We ran HSE06 ΔSCF on r2SCAN+rVV10 geometries on a surface Hf atom (bonded to 5 O, and to N of the adsorbate; 0.9 Å below the adsorbate-free surface's top heavy atom) beside intact adsorbed N2 on pristine monoclinic HfO2(001) (at a coverage of 0.95/nm²) (remark: its lab check passed, but had no case like this; the surface is metastable, as it has a lower form; less sure for a transition metal in a compound) and found that its Hf 4f7/2 binding energy shift relative to the substrate peak is 0.14 eV.